When NaPd2 (Fd-3m) is calculated with optB88-vdW, the volume is 18.3 Å³/atom. When ZnNi₂Ga (P4/mmm) is calculated with PBEsol, the lowest optical phonon at the zone centre (negative if imaginary) is 165.9 cm⁻¹. We ran AM05 on RbAlSi (P6̄m2) and found that its hole mass (harmonic mean over directions) is 0.257 m_e. When NaSrCaInBr6 (R3) is calculated with PBEsol, the lowest optical phonon at the zone centre (negative if imaginary) is 38.19 cm⁻¹, the mean electronic relative permittivity is 3.458, the long-wavelength refractive index (mean over directions) is 1.860 and the birefringence (extraordinary less ordinary index) is -0.018. When GaBNAs (P3m1) is calculated with HSE06, the volume is 12.7 Å³/atom. We ran HSE06 on MgCd₂ZnSe₄ (Pm) (under 1 GPa pressure) and found that its calculated smallest direct gap is 2.135 eV. When K2Cu2SSe (Amm2) is calculated with r2SCAN+D3(BJ)-ATM, the static dielectric constant is 7.4. When FeRu3Ga12 (Amm2) (+1.2% biaxial strain in the (001) plane) is calculated with PBEsol (remark: without LO-TO splitting), the highest zone-center phonon frequency is 333 cm-1. When CuGeSb (P2₁3) is calculated with LDA (remark: doubtful), the density of states within about 0.4 eV of the Fermi level is 0.448 states/eV per atom. We ran PBEsol on NbV₂Ga₃ (C2/m) and found that its volume is 14.4 Å³/atom. When MgCdMn₄Te₆ (P3m1) (lattice parameters set to MgCdZn₄Te₆ values) is calculated with PBEsol, the density of states within about 0.4 eV of the Fermi level is 0.452 states/eV per atom, the spin polarisation near the Fermi level is -58.64 % and the largest spin moment on one atom is 4.328 μB. We ran PBEsol on Zr₇Au (P4/mmm) (remark: without LO-TO splitting) and found that its highest zone-center phonon frequency is 189 cm-1. We ran RPA@r2SCAN on TaNi (P4/mmm) and found that its formation energy is -0.13 eV/atom. When half-Heusler TiPtGe (F-43m) (+1.5% biaxial strain in the (110) plane) is calculated with r2SCAN (remark: without LO-TO splitting), the highest zone-center phonon frequency is 246 cm-1. When MoRu5Si4 (P4/mmm) is calculated with HSE06, the calculated band gap is 0.00 eV. When FeNbF₆ (Fm3̄m) (-0.5% (001) biaxial strain) is calculated with PBEsol, the density is 3.452 g/cm³, the mean distance to the nearest neighbour is 1.969 Å, the shortest distance from Fe to its first shell of neighbours is 2.012 Å, the longest distance from Fe to its first shell of neighbours is 2.036 Å and the strain normal to the (001) plane is 0.201 %.